Calculated properties

Compound	Space group	Case	Method	Remark	Result
bare amorphous InGaZnO4	-	etch step Br2(g) → Br (on 1 In and 1 Zn) + Br (on 1 O) (Br2 breaking its Br-Br bond), 1.16 nm² cell	rev-vdW-DF2//r2SCAN+rVV10	not checked against measurements; a lower path may exist; one patch of a glass that a learned potential made	intrinsic activation barrier (referenced to the adsorbed reactants) 0.46 eV; back-reaction barrier 0.07 eV
bare Cu(111) surface	-	one impact of a neutral 25 eV Kr atom, incident along the normal, aimed at a point 0.1 Å from the highest Cu atom, on a line that passes 0.10 Å from Cu at the top and 1.36 Å from Cu 2.1 Å below the top, slab at 0 K, at the moment of the greatest force on the projectile	PBEsol on r2SCAN geometries	not checked against measurements; one trajectory, not a mean	potential energy U, with U = 0 for the slab at rest and the projectile infinitely far away 11.65 eV
(0001) surface of fluorinated α-Al₂O₃, 15.3 F atoms/nm²	-	ligand transfer F* + Al(C2H5)3 → C2H5* + AlF(C2H5)2, which hands C2H5 to a top Al atom (originally bonded to 3 O and 3 F), 1.37 nm² cell	r2SCAN+rVV10	not checked against measurements; a surface atom is also pulled from its site	energy of the adsorbed products relative to the separated reactants, before desorption 0.28 eV
initially bare Al(111), then modified (added H: 3.6 per nm²)	-	recoil ejection of AlH from the surface, kick along the outward normal to the group AlH as a whole, which has 6 Al-Al bonds to the surface and whose Al lies 1.61 Å below the highest atom, 0.83 nm² cell at 0 K, one trajectory after a recoil of 3.645 eV	r2SCAN molecular dynamics	-	instantaneous restoring force experienced by the AlH moiety at time 114.55 fs 0.27 eV/Å
WO(C₂H₅)Cl₃(ads) → WO(C₂H₄)Cl₃(ads) + H(ads) on the W(110) surface	-	-	optB88-vdW//rev-vdW-DF2	this method puts whole depositions too far uphill	energy change of the surface reaction, each species adsorbed on its own -0.71 eV
hydroxylated α-quartz SiO₂(0001) surface with a geminal silanol density of 9.7 OH/nm²	-	etch step (*O)2Si(OH)2 + HF(g) + HF(g) → (*O)2SiF(OH) + HF(g) + H2O(g) (HF replacing OH, with a second HF as the proton's relay), 1.44 nm² cell	transition-state theory on ωB97M-V//r2SCAN+rVV10	r2SCAN+rVV10 missed its lab check on barriers; the products lie above the transition state	log10 of the rate constant (s⁻¹) from the adsorbed state at 25 °C -1.3; log10 of the rate constant (s⁻¹) from the adsorbed state at 250 °C 4.3; log10 of the rate constant (s⁻¹) from the adsorbed state at 600 °C 7.2
the aqueous cleavage of the Si-O bond of Si(OH)3-OB(OH)3⁻ (a cluster model of borosilicate glass) by OH⁻ with N(CH3)4⁺	-	3 further explicit waters, etchant at 1 mol/L, its parts already together, associative path	PBE0-D3(BJ)/SMD//B3LYP-D4	this method missed its lab check; the change with temperature is unreliable	log₁₀(k_TST/s⁻¹) per bond (80 °C, [preassociated etchant] = 1 M) 1.7
nitrogen-doped InSb (F-43m) with a dopant concentration of 9.0×10²⁰ atoms/cm³ (6.25% of the antimony replaced)	-	periodic array of neutral dopants, at the undoped r2SCAN+rVV10 lattice	DFT-r2SCAN	not checked against measurements	mean lattice strain Δa/a on cell relaxation -1.493 %; fractional lattice constant change divided by dopant number density -16.56 Å³; calculated lattice-strain contribution to the doping-induced band gap change 0.273 eV
adsorbed Al(CH₃)₃ splitting into adsorbed Al(CH₃)₂ and adsorbed CH₃ on the Al-terminated (100) facet of RuAl, precovered with 11.2 CO nm⁻²	-	1.07 nm² cell	harmonic transition-state theory on RPBE//rev-vdW-DF2	it may split as it lands; the surface itself rearranges; the layer rearranges into a higher form than its reference, and a lower one may exist; the path may rise further; only an estimate, as no saddle converged; the reactant is unbound in this method, so this means little	log10(k_1/s⁻¹), forward step, T = 200 °C -63.4; log10(k_1/s⁻¹), forward step, T = 300 °C -50.9; log10(k_1/s⁻¹), forward step, T = 400 °C -42.2
short-circuited Al(111)/wurtzite AlN(0001)/Al(111) capacitor	-	8 cation planes thick, fcc Al strained to fit the film, abrupt single-domain model, polarized from bottom to top, with one N vacancy in the layer of cation plane 4 from the bottom, one per 58 Å², neutral cell, planes counted from the interface that the polarization points away from	r2SCAN+rVV10	not checked against measurements; an electrode reconstructed	average atoms-in-molecules (AIM) charge per cation in cation layer 1 2.40 e; average atoms-in-molecules (AIM) charge per cation in cation layer 2 2.40 e; average atoms-in-molecules (AIM) charge per cation in cation layer 3 2.37 e; average atoms-in-molecules (AIM) charge per cation in cation layer 4 2.19 e; average atoms-in-molecules (AIM) charge per cation in cation layer 5 2.40 e; average atoms-in-molecules (AIM) charge per cation in cation layer 6 2.40 e
aminated monoclinic HfO2(001), with 3.8 bridging NH2 and 3.8 bridging OH per nm², then modified (added HCl: 5.7 per nm²)	-	recoil ejection of NH4 from the surface, kick along the outward normal to the group NH4 as a whole, which has no covalent bonds to the surface and whose N lies 0.54 Å below the highest atom, 1.06 nm² cell at 0 K	DFT-r2SCAN	not checked against measurements; it's an ion on the surface but leaves neutral, so this includes moving an electron	unrelaxed removal energy of neutral NH₄ (all atoms fixed) 5.59 eV
Al₂MgO₄ spinel	-	Se-for-O substitution	DFT-HSE06	-	300 K emission peak width (FWHM) for capture of a CBM electron by the +1 charge state 0.74 eV
Al₂Pt	Fm3̄m, no. 225	Ag-for-Al substitution, rich limits set by the pure elements or spontaneous vacancies, ignoring other compounds	optB86b-vdW on r2SCAN geometries	not checked against measurements	solution energy of Ag under Pt-rich conditions, relative to bulk Ag 0.26 eV; solution energy of Ag under Al-rich conditions, relative to bulk Ag 1.58 eV
gas-phase ligand exchange VOCl3 + Al(N(CH3)2)3 → VO(N(CH3)2)Cl2 + Al(N(CH3)2)2Cl	-	-	transition-state theory with Eckart tunneling on PBE0-D3(BJ)//ωB97X-D3(BJ)	not checked against measurements; one step's saddle wasn't found in DFT; overstated, as the saddle lies below the reactants	log10 of the high-pressure-limit rate constant (cm³ molecule⁻¹ s⁻¹) at 100 °C -11.0; log10 of the high-pressure-limit rate constant (cm³ molecule⁻¹ s⁻¹) at 200 °C -12.2; log10 of the high-pressure-limit rate constant (cm³ molecule⁻¹ s⁻¹) at 300 °C -12.9; log10 of the high-pressure-limit rate constant (cm³ molecule⁻¹ s⁻¹) at 400 °C -13.4
cubic O₃Y₂	Ia3̄, no. 206	F-for-O substitution neighboring an Al-for-Y substitution, charge -1, C1 symmetry, atom: the defect's F, with 3 Y and 1 O as neighbours	DFT-r2SCAN	the structure may be metastable in r2SCAN	largest principal self-force constant with all other atoms frozen 11.1 eV/Å²; second-largest eigenvalue of the single-atom Hessian (all other atoms frozen) 5.02 eV/Å²; smallest eigenvalue of the on-site force-constant matrix with all other atoms held fixed 2.26 eV/Å²
Si	Fd3̄m, no. 227	Pt dopant replacing Si at the Frank partial bounding an intrinsic stacking fault, Burgers vector 1/3⟨111⟩, line along ⟨110⟩, fault plane (111), core structure: 5/7 ring, with every atom fourfold, one defect per 15.4 Å of line	DFT-r2SCAN	-	distance between Pt and its closest neighboring atom at the core, charge 0 2.37 Å; net atomic charge of Pt at the dislocation core from Löwdin population analysis, charge state 0 0.49 e; distance of the lowest-energy site from the dislocation core centre, charge state 0 0.3 Å; Voronoi excess volume, before segregation, of its most favourable core site at charge 0 -3.4 %
H interstitial in amorphous In-W-O (In:W = 5:1)	-	charge -1, as a hydroxyl whose O is bonded to In at 2.26 Å, In at 2.28 Å, In at 2.52 Å, with the next O 2.16 Å from H	DFT-r2SCAN	a learned potential made the glass; this method's wavenumbers just missed their lab check	harmonic O–H stretch wavenumber 3635 cm⁻¹; d(O–H) 0.971 Å; q_Bader(H) 0.58 e
Hf–N bond-breaking step in wet etching of surface-oxidized hafnium nitride by aqueous HF with H₃O⁺ (HfF₃-NHHf(OH)₃ cluster)	-	3 further explicit waters, etchant at 1 mol/L, its parts already together, a path on which the metal first binds the new group	B3LYP-D4/C-PCM	this method missed its lab check; the metal has fewer neighbors than in many solids, so may react far more easily than its film; the metal may hold too few waters; ωB97M-V's barriers on metals are below measured ones; forms with a further bridge, which can be much lower, were left out	G(top) − G(bottom) at 25 °C for the two points that set the ωB97M-V barrier 56.7 kJ/mol
Ge vacancy near the interface of pseudomorphic Si on Si0.75Ge0.25(001)	-	2.1 Å into the Si0.75Ge0.25 from interface 1, at a site bonded to 4 Si	DFT-HSE06	one site in one model; a nearby site is lower; a lower state of another sort isn't counted; this method missed its lab check	Franck–Condon (vertical) charge transition level, 0 → -1, above the Si₀.₇₅Ge₀.₂₅ valence band edge 0.66 eV; relaxation energy after the vertical transition from charge 0 to -1 0.19 eV; Franck–Condon (vertical) charge transition level, -1 → 0, above the Si₀.₇₅Ge₀.₂₅ valence band edge 0.36 eV; relaxation energy after the vertical transition from charge -1 to 0 0.11 eV; ΔQ (0/-1) 3.3 amu^½ Å
bixbyite In₂O₃	-	Pt-for-In substitution, S6-symmetric In site, charge +2, 1 unpaired electron, no free-carrier scattering, 1e20 defects/cm³	r2SCAN + T-matrix and Boltzmann transport	this method missed its lab check on dopants that give free carriers; leaves out scattering by the defect's spin or reorientation; sensitive to a small gap between the defect's levels	average mass-only phonon-defect scattering rate at 0.5 THz 0.0079 ns⁻¹; average mass-only phonon-defect scattering rate at 1 THz 0.14 ns⁻¹; average mass-only phonon-defect scattering rate at 1.5 THz 0.95 ns⁻¹; average mass-only phonon-defect scattering rate at 2 THz 5.3 ns⁻¹; average mass-only phonon-defect scattering rate at 3 THz 34 ns⁻¹; average mass-only phonon-defect scattering rate at 4 THz 27 ns⁻¹
the reaction NH3* + Br* → NH2* + HBr* on Al-terminated D023-ZrAl3(110)	-	-	optB88-vdW//rev-vdW-DF2	not checked against measurements	energy change of the surface reaction, each species adsorbed on its own 1.02 eV
amorphous 1:4:1 indium-gallium-zinc oxide	-	Ga atom (bonded to 5 O at 1.89 to 2.06 Å), defect-free, quenched sample 3	DFT-r2SCAN	such values missed their lab check; a learned potential made the glass; the sign means little, as η is near 1	⁷¹Ga quadrupolar coupling constant C_Q -12.5 MHz; asymmetry parameter of the nuclear quadrupole interaction 0.98
the aqueous equilibrium [TaOF2(OH)2(H2O)]⁻ ⇌ [TaOF2(OH)3]²⁻ + H⁺	-	-	PBE0-D3(BJ)/SMD//B3LYP-D4 with no outer waters and a literature proton hydration energy	the same calculation in ωB97M-V/SMD missed its lab check; the method's mean absolute error on like measurements is 4.1 log units	dissociation constant (pKa, 25 °C) 12.8
lone C ad-atom on Mo(211)	-	-	DFT-PBEsol	not checked against measurements	adsorption energy relative to the free atom (negative = bound) -8.107 eV
SiO₂/Si(001) under 1.5% biaxial compressive strain	-	O atom (bonded to 2 Si at 1.65 to 1.66 Å with an angle of 137°; 2.9 Å from the defect's centre; 0.4 Å into the Si from the interface) at a Si vacancy (charge +1; spin moment 1 μB; 2.1 Å into the Si from the interface) in a stack	HSE06 ΔSCF	atoms' shifts narrowly missed their lab check; one small model of the interface; the mean of any spin-split line	O 1s binding energy shift with respect to the same atom without the defect 0.33 eV
zinc-blende InAs	F-43m	Cr on In's site, charge +1, 2 unpaired electrons, no free-carrier scattering	r2SCAN + T-matrix and Boltzmann transport	this method missed its lab check on dopants that give free carriers; the defect's scattering is probably a little low; leaves out scattering by the defect's spin or reorientation; the host's gap nearly or wholly closes in this functional	κ_ph (T = 300 K, n_def = 1 × 10¹⁷ cm⁻³) 24.2 W m⁻¹ K⁻¹; phononic thermal conductivity at 300 K with 1 × 10¹⁸ defects per cubic centimeter 24.0 W m⁻¹ K⁻¹; κ_L at 300 K with 1 × 10¹⁹ defects/cm³ 22.7 W m⁻¹ K⁻¹; k_ph (300 K, defect conc. 1e20 cm⁻³) 16.2 W m⁻¹ K⁻¹; lattice thermal conductivity (LTC) with 1 × 10^21 defects/cm^3 at T = 300 K 7.37 W m⁻¹ K⁻¹
rutile O₂Sn	-	Ca-for-Sn substitution, in its lowest form at each charge	DD-r2SCAN	the supercell may bias an open shell's anisotropy; not checked against measurements	gradient of formation energy against tensile biaxial strain, (001) plane, charge -1, p-type limit (E_F at VBM) -214 meV/%; linear coefficient of E_f(ε) for uniaxial stress in the [100] direction, ε > 0 in tension, charge state -1, ε_F at the VBM -43 meV/%
rhombohedral BaO₃Ti	-	Ru-for-Ti substitution	DFT-r2SCAN	the spin is unsure	N_unpaired (q = -2) 0.0; local magnetic moment on the Ru atom in charge state +3, within its PAW sphere 0.66 μB; local magnetic moment on the Ru atom in charge state +2, within its PAW sphere 1.29 μB; local magnetic moment on the Ru atom in charge state +1, within its PAW sphere 1.95 μB; local magnetic moment on the Ru atom in charge state 0, within its PAW sphere 1.42 μB; local magnetic moment on the Ru atom in charge state -1, within its PAW sphere 0.80 μB
β-ZrF4(-111)	-	reaction Zr* + 4 F* + 3 HCOOH(g) → Zr vacancy + ZrF(HCOO)3(g) + 3 HF(g) at a top Zr atom (originally bonded to 6 F), 1.80 nm² cell	RPBE//r2SCAN+rVV10	r2SCAN+rVV10 missed its lab check on which materials etch	overall reaction energy, normalized per atom removed 1.82 eV
monoclinic O₂Zr	P2₁/c, no. 14	Sr-for-Zr substitution neighboring a C-for-O substitution, charge -1, spin 1/2, on the O site with 3 Zr at a mean 2.09 Å, about C1 symmetry, nucleus: C with 1 O at 1.44 Å and 2 Zr at 2.16 to 2.27 Å, part of the defect and with the most spin	DFT-HSE06	-	isotropic ¹³C hyperfine coupling constant 71.9 MHz; ¹³C anisotropic hyperfine parameter b (A∥ = a + 2b) 61.6 MHz; local spin population from Voronoi analysis 0.701 electrons; local s-channel spin population (PAW-sphere projection) 0.022 electrons; p-orbital spin population in the atom's PAW sphere 0.334 electrons
the reactant complex of the gas-phase protolysis ReCl5 + HCOOH → Re(HCOO)Cl4 + HCl	-	triplet	ωB97X-D3(BJ) (ωB97X-V for some structures)	-	entropy minus the summed entropies of the isolated reactants, all at 1 bar and 298 K -158.0 J/(mol K)
a Ga vacancy with added 3 H near the interface of amorphous SiO2 on amorphous InGaZnO4	-	2.6 Å into the amorphous InGaZnO4 from interface 1	TASK	one site in one model; one charge is only metastable; the glass itself may hold the carrier; includes a wider rearrangement of the stack; the same calculation in HSE06 missed its lab check	ε(+2/0) − E_VBM, a-InGaZnO₄ -0.04 eV; ε(+1/0) − E_VBM, a-InGaZnO₄ -0.94 eV